barium lutetium sulfide Ba3Lu2S6 (I4/mmm, no. 139)
functional: MACE-MPA-0 (machine-learned potential)
formation enthalpy: -2.1 eV atom⁻¹

V2Sn3S6Se4 (P3m1, no. 156)
functional: r2SCAN+D3(BJ)
spin polarization near E_F: 69.53 %
maximum local spin moment: 1.397 μB

beta-As2Te3 (R-3m), +2.25% biaxial strain in the (0001) plane, other dimensions held
functional: r2SCAN+D4
E(ε) − E(0): 9.846 meV/atom
average in-plane stress (tensile positive): 2.399 GPa

scandium lithium oxide ScLiO2 (P63/mmc, no. 194)
functional: DFT (r2SCAN)
formation enthalpy: -3.1 eV atom⁻¹

intermetallic VSn (P6/mmm, no. 191), (10-10) plane strained biaxially by -1%
functional: DFT (r2SCAN)
calculated energy band gap: 0.0 eV

Nb2WSi3C6 (P3m1)
functional: hybrid DFT (HSE06)
calculated energy band gap: 0.0 eV

In7NAs3P3 (R3m)
functional: MACE-MPA-0 (machine-learned potential)
incompressibility: 64 GPa

Ti2ZrRuN4 (P-6m2)
functional: OFR2
calculated energy band gap: 0.0 eV